Relaxed structures from a DFT study of a (001) superlattice of anatase TiO2 and SiO2; 2 and 1 cation planes in turn, stress-free

They can include metastable forms, forms that only their symmetry keeps from distorting, and reference structures, such as a clean host or a free molecule. Many lattices were held, and may come from another functional. Learned potentials proposed many of the starting structures, and made any amorphous part.

A crystal, started in the anatase structure (Ti2SiO6), relaxed in PBEsol with the lattice free:
{"group": "C2/c", "cell": {"a": 5.099, "b": 5.099, "c": 14.423, "beta": 96.88}, "sites": [["O", "8f", 0.0399, 0.1663, 0.871], ["O", "8f", 0.0441, 0.3098, 0.4536], ["O", "8f", 0.2424, 0.4152, 0.7271], ["Si", "4e", 0, 0.1651, 0.75], ["Ti", "8f", 0.1939, 0.4144, 0.5871]]}

A crystal, started in the anatase structure (Ti2SiO6), relaxed in r2SCAN+rVV10 with the lattice free:
{"group": "C2/c", "cell": {"a": 5.09, "b": 5.09, "c": 14.382, "beta": 96.7}, "sites": [["O", "8f", 0.0386, 0.1687, 0.8706], ["O", "8f", 0.0424, 0.3077, 0.4536], ["O", "8f", 0.2428, 0.4176, 0.7279], ["Si", "4e", 0, 0.1674, 0.75], ["Ti", "8f", 0.1954, 0.4166, 0.5875]]}

A crystal, started in the anatase structure (Ti2SiO6), relaxed in LDA with the lattice free:
{"group": "C2/c", "cell": {"a": 5.054, "b": 5.054, "c": 14.319, "beta": 96.7}, "sites": [["O", "8f", 0.039, 0.1685, 0.8712], ["O", "8f", 0.0413, 0.3063, 0.4545], ["O", "8f", 0.2425, 0.4173, 0.727], ["Si", "4e", 0, 0.1672, 0.75], ["Ti", "8f", 0.1951, 0.4165, 0.5866]]}
